With hybrid DFT (HSE06), we obtain for H substituting for As in zinc-blende indium arsenide (neutral, H relaxed off the site, like an interstitial beside a vacancy) (remark: from a small supercell, whose images affect the defect strongly) a hydrogen–indium separation (2 closest In atoms neighbouring H or its initial position) of 2.04 Å, a H–In stretching force constant for the 2 nearest In atoms among the neighbors of H and of its initial site of 0.5 eV/Å², a hydrogen–indium separation for the 3rd to 4th closest In atoms in the combined coordination environment of H and its starting site of 3.37 Å and a H–In bond-stretching force constant (3rd to 4th closest In atoms among the neighbours of H and of its original site) of 0.0 eV/Å².